Simulation summary

rhombohedral bismuth(III) telluride (R-3m), Fe-on-Bi substitution; DD-RSH-CAM (remark: a further charge may be stable; this method missed its lab check); most positive stable charge: 0.00 e; lowest value of q among the stable charge states: -1 e
reaction Ru(cymene)(chd)* + O* → Ru(cyclo[C(CH(CH3)2)CHCHC(CH2)CHCH])(chd)* + OH* on Ru(0001) precovered with 7.5 O per nm², 1.59 nm² cell, chd: 1,3-cyclohexadiene, cymene: p-cymene; RPBE//rev-vdW-DF2 (remark: includes a transfer of charge that depends on the cell, and is probably overstated); activation energy Ea (reference: reactants adsorbed separately): 2.06 eV